Simulation summary

An isolated sheet of GeBiSbTe₄ (two layers, turned 180°, Te over Ge) was studied in HSE06 (remark: doubtful: the step to a band edge, which was taken from another method's bands, may not hold here), where its valence band maximum below the vacuum level equals 5.42 eV.
Within HSE06@PBE, an isolated sheet of ZrAsBr (two layers, turned 180°, As over As) (remark: doubtful) is found to have a valence band maximum below the vacuum level of 4.72 eV.
A sheet of ZrNBr (two layers, turned 180°, Br over Br) was studied in PBE+D3(BJ), where its valence band maximum below the vacuum level equals 6.20 eV.
An isolated sheet of MoSeTe (two layers, parallel, Te over Mo) was studied in r²SCAN (remark: doubtful), where its valence band maximum below the vacuum level equals 5.68 eV.
A sheet of PtS2 (two layers, parallel, S over S) was studied in HSE06@PBE, where its valence band maximum below the vacuum level equals 6.60 eV.
An isolated sheet of CdSc₂Se₄ was studied in GGA-PBEsol, where its valence band maximum below the vacuum level equals 5.55 eV.
Within rVV10, an isolated sheet of C (two layers, parallel, C over C) is found to have a valence band maximum below the vacuum level of 4.31 eV.
Within r2SCAN+D4, an isolated sheet of MgCl₂ (two layers, parallel, Cl over Cl) is found to have a valence band maximum below the vacuum level of 8.63 eV.
Within PBE+rVV10L, an isolated sheet of ordered In₀.₅Ga₀.₅S (remark: doubtful) is found to have a valence band maximum below the vacuum level of 6.56 eV.
Within PBEsol+D3(BJ), a sheet of InGaSe2 (two layers, turned 180°, Se over In) (remark: doubtful) is found to have a valence band maximum below the vacuum level of 5.61 eV.
Within LAK, an isolated sheet of GaSe (two layers, turned 180°, Se over Ga) is found to have a valence band maximum below the vacuum level of 5.78 eV.
Within LDA, an isolated sheet of WS₂ (two layers, turned 180°, S over W) is found to have a valence band maximum below the vacuum level of 5.51 eV.
An isolated sheet of ordered HfNI₀.₅Br₀.₅ (two layers, parallel, I over Br) was studied in AM05 (remark: doubtful), where its valence band maximum below the vacuum level equals 5.24 eV.
Within PBE+D3(BJ), a sheet of BiSbTe3 is found to have a valence band maximum below the vacuum level of 5.05 eV.
Within r2SCAN+D3(BJ), an isolated sheet of ordered GaSe₀.₅S₀.₅ (remark: doubtful) is found to have a valence band maximum below the vacuum level of 6.24 eV.
Within HSE06+D3(BJ), an isolated sheet of ordered In₀.₅Ga₀.₅S₀.₅Se₀.₅ (two layers, parallel, Se over S) (remark: doubtful) is found to have a valence band maximum below the vacuum level of 6.74 eV.